DFT results

HSE06 gives Mg replacing Hf paired with an O vacancy in o-HfO2 (space group Pca21, no. 29) (S = 1/2 center of charge +1 and roughly C1 symmetry, on the O site coordinated by 3 Hf at 2.10 Å on average) (remark: this charge is never the stable one; the electron may be partly the host's own) a net spin on all the Hf atoms of -0.03 electrons, a net spin on all the Mg atoms of 0.00 electrons and a net spin on all the O atoms of 1.03 electrons.

PBEsol on HSE06 geometries predicts that La replacing Hf paired with an O vacancy in zircon-type HfSiO4 (q = +2, S = 1/2, approximately C1 symmetry) (remark: the defect's images may have set the spin's place) has a net spin on all the Hf atoms of -0.01 electrons, a net spin on all the La atoms of 0.01 electrons, a net spin on all the O atoms of 1.01 electrons and a net spin on all the Si atoms of -0.01 electrons.